Computed values

RuPtBe2 (Fm-3m) was studied in DFT-PBEsol, where its volume equals 11 Å³/atom.
Within DFT (r2SCAN), ZnTiF6 (zinc hexafluorotitanate) (Fm-3m) is found to have a density of 3.24 g/cm³, an energy above competing phases of 8 meV/atom and a cohesive energy of 4.70 eV/atom.
Rb2BaO2 (P-3m1) was studied in r2SCAN+rVV10, where its net moment equals 0.0 μB/atom.
Within DFT (r2SCAN), ZrTcSb (Pnma) is found to have a volume of 20 Å³/atom.
Within hybrid DFT (HSE06), PbGa2SiS6 (P1) is found to have a theoretical least direct gap of 3.37 eV.
Within r2SCAN+rVV10, averaged at 300 K, HgZn2S3 (Imm2) is found to have a mean hole mass of 0.65 mₑ.
Within r2SCAN+rVV10, BaGaSn (P3m1) is found to have a volume of 31 Å³/atom.
Within DFT (r2SCAN), CdZnSeS (Pmm2) is found to have a mean electron mass of 0.15 m_e.
Within DFT (r2SCAN), PON (phosphorus oxynitride) (Pmmn) is found to have a volume of 11 Å³/atom.
Ba2NbSbO6 (R3) was studied in hybrid DFT (HSE06), where its theoretical least direct gap equals 3.69 eV.
Within PBEsol+U, BaCuF4 (Cmc21) is found to have an electronic permittivity of 2.71, a lowest optical vibration of 56 cm⁻¹, a highest vibration at Γ, with the longitudinal shift of 551 cm⁻¹, a total width of the hyperbolic ranges of 334 cm⁻¹ and a lowest polar vibration of 56 cm⁻¹.
PbBeO2 (C2221) was studied in DFT (r2SCAN), where its static permittivity equals 15.
Within DFT (r2SCAN), LiTc2B2 (P4/mbm) is found to have a density of 7.67 g/cm³, an energy above competing phases of -76 meV/atom, a cohesive energy of 5.70 eV/atom and a states at Fermi level of 0.42 per eV per atom.
BaCaSi (Pnma) was studied in LAK, where its theoretical band gap equals 0.6 eV.
Within DFT (r2SCAN), Tc2C (P-31m) is found to have a volume of 12 Å³/atom.
InGa3Se6 (P1) (gap: HSE06, wavelength: 1550, thickness: 500) was studied in DFT (r2SCAN), where its theoretical Kane energy of the transition across the least direct gap equals 2.32 eV.
SrMg5P4 (P-3m1) was studied in r2SCAN+rVV10, where its volume equals 21 Å³/atom.
Within a calculation of effective masses (r2SCAN on HSE06+D3's structure, without spin-orbit coupling), Hg2P2Se6 (R-3) is found to have a hole mass in the lightest direction of 0.74 mₑ, a hole mass in the heaviest direction of 2.24 mₑ, a holes' distance to the next band at their edge of 0.00 eV, an electrons' least distance to the next band, among the states near their edge of 0.46 eV, a holes' least distance to the next band, among the states near their edge of 0.00 eV and a distance from the electrons' edge to the other spin's of 0.00 eV.
AlSb2S4Cl (C2/m) was studied in r2SCAN+rVV10, where its static permittivity equals 34.
ZrV2O6F2 (P-3m1) was studied in hybrid DFT (HSE06), where its theoretical band gap equals 4.1 eV.
Zr6AgBi2 (P-62m) was studied in DFT-PBEsol, where its energy of formation equals -0.3 eV/atom.
SrMg5Sb2As2 (P-3m1) was studied in DFT (r2SCAN), where its volume equals 26 Å³/atom.
Within DFT (r2SCAN), KAu3Te2 (C2/m) is found to have a net moment of 0.0 μB/atom.
RaBaSb (I4/mmm) was studied in PBEsol with the coupling to phonons, where its Sommerfeld coefficient γ equals 8.30 mJ/(mol K²).
NaScAl6 (Fm-3m) was studied in DFT-PBEsol, where its theoretical band gap equals 0.0 eV.
Within DFT (r2SCAN), FrB3O5 (P41) is found to have a volume of 16 Å³/atom.
Cs2(NO2)Cl (Amm2) was studied in the Bethe-Salpeter equation (on r2SCAN's bands), where its binding energy of the lowest singlet exciton by the Bethe-Salpeter equation equals 4.040 eV, its height of the first bright exciton above the lowest singlet equals 2612 meV, its total oscillator strength of the first bright exciton equals 0.20 per nm³, its best-polarised oscillator strength of the first bright exciton equals 0.6 per nm³ and its splitting between the lowest singlet and triplet excitons equals 1105.6 meV.
Within DFT (r2SCAN), BaBr2Cl4 (I422) is found to have a density of 3.19 g/cm³, an energy above competing phases of 97 meV/atom and a cohesive energy of 2.63 eV/atom.
Within DFT (r2SCAN), Cs2Zn(N3)4 (Pca21) is found to have a density of 3.01 g/cm³, an energy above competing phases of 166 meV/atom and a cohesive energy of 3.97 eV/atom.
Rb2Zr2O5 (C2/m) was studied in DFT (r2SCAN), where its energy of formation equals -3.0 eV/atom.
Ta3Al5C2 (P-3m1) was studied in DFT (r2SCAN), where its energy of formation equals -0.3 eV/atom.
Within hybrid DFT (HSE06), RbHTe (R3m) is found to have a theoretical band gap of 3.4 eV.